First-principles data

FeCoAlSi (iron cobalt aluminum silicide) in F4̄3m, cubic, (110) surface by PET-MAD, on structures that it relaxed and DFT didn't (remark: on (110), O next to Al and Fe, H to Fe) => dissociation barrier of adsorbed H₂O (MLIP, on MLIP-relaxed structures) 0.51 eV, transition-state energy E_TS for dissociative adsorption of H₂O (ML force field for both relaxation and energies) -0.02 eV
CaCu4Au3O12 in Im-3, (110) surface by PET-MAD, on structures that it relaxed and DFT didn't (remark: on the first side of (110), O next to Au, H to O) => dissociation barrier of adsorbed H₂O (MLIP, on MLIP-relaxed structures) 0.03 eV, transition-state energy E_TS for dissociative adsorption of H₂O (ML force field for both relaxation and energies) -0.99 eV, H₂O dissociation final-state energy E_FS (adjacent fragments, ML potential energies and geometries) -1.03 eV
Sc₆Rh₈Pb₃ intermetallic in P4/mmm, tetragonal, (100) surface by PET-MAD, on structures that it relaxed and DFT didn't (remark: on the Sc7Rh8Pb2 side of (100), O nearest to Sc, H to Rh) => dissociation barrier of adsorbed H₂O (MLIP, on MLIP-relaxed structures) 0.15 eV, transition-state energy E_TS for dissociative adsorption of H₂O (ML force field for both relaxation and energies) -0.84 eV
Ta10NbPd in P4/mmm, (100) surface by PET-MAD, on structures that it relaxed and DFT didn't (remark: on the Ta5Pd side of (100), O next to Ta, H to Pd and Ta) => dissociation barrier of adsorbed H₂O (MLIP, on MLIP-relaxed structures) 0.34 eV, transition-state energy E_TS for dissociative adsorption of H₂O (ML force field for both relaxation and energies) -0.57 eV